Simulation summary

[HSE06] Si dangling bond (backed by two C and one N) with added H near the interface of nitrided SiO2 on 4H-SiC(11-20), interface 2, 0.7 Å inside the 4H-SiC (remark: one site in one model; a lower structure may be missing; this method missed its lab check): binding energy (positive if bound) relative to interstitial H 6.8 Å into the 4H-SiC (Fermi level at the VBM of 4H-SiC) = 0.86 eV, binding energy (positive if bound) relative to interstitial H 6.8 Å into the 4H-SiC (Fermi level at mid-gap of 4H-SiC) = 3.83 eV, binding energy (positive if bound) relative to interstitial H 6.8 Å into the 4H-SiC (Fermi level at the CBM of 4H-SiC) = 2.36 eV